{"compound": "LiNbOsSn intermetallic", "space_group": "#216", "method": "DFT-r2SCAN", "total (electronic + ionic) dielectric constant": 42.8}
{"compound": "Cd4MgS4Se", "space_group": "#160", "method": "DFT-PBEsol", "remark": "doubtful", "total (electronic + ionic) dielectric constant": 9.4}
{"compound": "potassium thallium sulfide KTlS", "space_group": "#11", "method": "DFT-PBEsol", "total (electronic + ionic) dielectric constant": 11.4}
{"compound": "Cs2I2ORb2", "space_group": "#139", "method": "DFT-r2SCAN", "total (electronic + ionic) dielectric constant": 6.7}
{"compound": "BaAlGaTe4", "space_group": "P-42m", "method": "DFT (LDA)", "remark": "doubtful", "total (electronic + ionic) dielectric constant": 11.8}
{"compound": "SrSnO3", "space_group": "Cmcm", "method": "DFT-r2SCAN", "total (electronic + ionic) dielectric constant": 11.8, "measured": "SrSnO3 (Pnma): static permittivity = 12 (ceramic)"}
{"compound": "barium silver phosphide Ba2AgP", "space_group": "#160", "method": "DFT-PBEsol", "remark": "doubtful", "total (electronic + ionic) dielectric constant": 16.8}
{"compound": "lithium lanthanum rhodium antimonide LiLaRhSb", "space_group": "#216", "method": "DFT-PBEsol", "remark": "doubtful", "total (electronic + ionic) dielectric constant": 38.3}
{"compound": "Al2GaPO7", "space_group": "Cm", "method": "DFT-PBEsol", "total (electronic + ionic) dielectric constant": 8.1}
{"compound": "Sc2AlGaW2O12", "space_group": "P-3", "method": "DFT-r2SCAN", "total (electronic + ionic) dielectric constant": 30.9}
{"compound": "GeK2MgS2Se2", "space_group": "#5", "method": "DFT-r2SCAN", "total (electronic + ionic) dielectric constant": 7.8}
{"compound": "GaIO6Pb", "space_group": "#149", "system": "(0001)-plane biaxial strain: -0.5%", "method": "DFT-r2SCAN", "total (electronic + ionic) dielectric constant": 16.9}
{"compound": "rhombohedral double perovskite Ba2BiO6Ta", "system": "external pressure of 20 GPa", "method": "DFT-PBEsol", "remark": "doubtful: two programs disagree under PBEsol", "total (electronic + ionic) dielectric constant": 39.4}
{"compound": "Al4As6BGa", "space_group": "#8", "system": "keeping the GaAl4BP6 lattice", "method": "DFT-PBEsol", "remark": "doubtful", "total (electronic + ionic) dielectric constant": 12.0}
{"compound": "K2CdSnS4", "space_group": "I-4", "system": "at 1 GPa", "method": "DFT-PBEsol", "total (electronic + ionic) dielectric constant": 11.6}
{"compound": "MgZn4Se3Te2", "space_group": "Cm", "system": "+2% biaxial strain in the (001) plane, other dimensions held", "method": "DFT-PBEsol", "remark": "doubtful", "total (electronic + ionic) dielectric constant": 10.8}
{"compound": "Ga4S3Se2Te", "space_group": "#8", "method": "DFT-PBEsol", "total (electronic + ionic) dielectric constant": 8.9}
{"compound": "YNbO4", "space_group": "C2/m", "method": "DFT-PBEsol", "total (electronic + ionic) dielectric constant": 106.8}
{"compound": "magnesium zinc cadmium oxide Mg2ZnCdO4", "space_group": "#82", "method": "DFT-PBEsol", "total (electronic + ionic) dielectric constant": 8.0}
{"compound": "K2SSe3Tl2", "space_group": "#42", "method": "DFT-r2SCAN", "total (electronic + ionic) dielectric constant": 11.6}
{"compound": "AgN2P", "space_group": "#122", "system": "external pressure of 12 GPa", "method": "DFT-r2SCAN", "total (electronic + ionic) dielectric constant": 10.2}
{"compound": "MgLa2GeO6", "space_group": "R-3", "method": "r2SCAN+D3(BJ)", "total (electronic + ionic) dielectric constant": 24.6}
{"compound": "zinc telluride ZnTe", "space_group": "#216", "system": "shear strain of +1.5% between the [001] and [110] directions", "method": "DFT-r2SCAN", "total (electronic + ionic) dielectric constant": 10.5, "measured": "unstrained ZnTe (zincblende, F-43m): static permittivity = 10.4"}
{"compound": "GeO5Sb2", "space_group": "#36", "method": "DFT-r2SCAN", "total (electronic + ionic) dielectric constant": 24.6}